First-principles data

[r2SCAN+rVV10] Y3BSe6 (Cmc2_1, No. 36): hole mass (along a) = 0.61 m_e, hole mass (along c) = 1.1 m_e, hole mass (along b) = 1.2 m_e
[DFT-r2SCAN] SrMg2TcN4 (Pmn2_1, No. 31): hole mass (along c) = 3.8 m_e, hole mass (along a) = 4.8 m_e, hole mass (along b) = 10 m_e
[r2SCAN+rVV10] Ba2OSe (Cmc2_1, No. 36): hole mass (along a) = 1.6 m_e, hole mass (along b) = 2.5 m_e, hole mass (along c) = 2.7 m_e
[DFT-r2SCAN] Na3NbF7 (Cm, No. 8): hole mass (along b) = 25 m_e, hole mass (at 8° from a) = 30 m_e
[r2SCAN+rVV10] Th2NBr3 (C2/m): hole mass (along b) = 5.0 m_e, hole mass (at 13° from the normal to the bc plane) = 22 m_e, hole mass (at 13° from c) = 32 m_e
[r2SCAN+rVV10] C12H12F12 (P-1, No. 2): hole mass (at 2° from c) = 4.0 m_e, hole mass (at 2° from the normal to the ac plane) = 36 m_e
[r2SCAN+rVV10] Na4Ho3YSe8 (R-3m, No. 166): hole mass (in the ab plane) = 0.54 m_e, hole mass (along c) = 2.9 m_e
[DFT-r2SCAN] AgZnRuF6 (P-31c, No. 163): hole mass (in the ab plane) = 15 m_e
[r2SCAN+rVV10] C26H36Cd2N2Se6 (P-1, No. 2): hole mass (at 2° from [01−1]) = 1.7 m_e, hole mass (at 4° from a) = 13 m_e
[DFT-r2SCAN] ZnInRhO4 (Imma, No. 74): hole mass (along c) = 1.9 m_e, hole mass (along b) = 2.2 m_e, hole mass (along a) = 2.9 m_e
[r2SCAN+rVV10] Tl2Sr3I8 (C2/m): hole mass (along [10−1]) = 1.7 m_e, hole mass (along b) = 4.0 m_e, hole mass (at 22° from the normal to the ab plane) = 4.6 m_e
[DFT-r2SCAN] NaPr2IrO6 (P2_1/c, No. 14): hole mass (at 15° from [10−1]) = 5.7 m_e, hole mass (at 19° from [101]) = 14 m_e
[r2SCAN+rVV10] Ca5Sn3S11 (P-1): hole mass (at 2° from [1−10]) = 0.70 m_e, hole mass (at 2° from [110]) = 8.7 m_e, hole mass (at 2° from the normal to the ab plane) = 41 m_e
[DFT-r2SCAN] Y3Ag3SnS8 (R-3m): hole mass (in the ab plane) = 0.73 m_e, hole mass (along c) = 0.56 m_e
[DFT-r2SCAN] Ga3AlP4 (I-42m, No. 121): hole mass (in the ab plane) = 0.46 m_e, hole mass (along c) = 0.46 m_e
[r2SCAN+U] CaMoO3 (P-1, No. 2): hole mass (at 17° from the normal to the ab plane) = 3.0 m_e, hole mass (at 17° from [110]) = 3.6 m_e, hole mass (at 2° from [1−10]) = 45 m_e
[r2SCAN+U] CoSnF6 (R-3, No. 148): hole mass (in the ab plane) = 36 m_e
[r2SCAN+rVV10] C11H12N2O2 (P-1, No. 2): hole mass (at 14° from [111]) = 20 m_e, hole mass (at 11° from b) = 40 m_e
[r2SCAN+rVV10] CsAlTe2 (C2/c, No. 15): hole mass (at 3° from a) = 0.73 m_e, hole mass (at 3° from the normal to the ab plane) = 0.88 m_e, hole mass (along b) = 3.6 m_e
[r2SCAN+U] double perovskite Sr2FeNbO6 (I4/m, No. 87): hole mass (in the ab plane) = 2.2 m_e, hole mass (along c) = 4.4 m_e
[DFT-r2SCAN] NdC6N9 (Cmcm, No. 63): hole mass (along c) = 5.9 m_e, hole mass (along a) = 6.6 m_e, hole mass (along b) = 50 m_e
[r2SCAN+U] Tl2MoF5 (C2/c): hole mass (along b) = 6.3 m_e, hole mass (at 9° from a) = 8.8 m_e, hole mass (at 9° from the normal to the ab plane) = 35 m_e
[DFT-r2SCAN] BaCuF5 (Immm, No. 71): hole mass (along a) = 0.73 m_e
[r2SCAN+rVV10] K2LiMgCl5 (Cmc21): hole mass (along a) = 1.1 m_e, hole mass (along c) = 37 m_e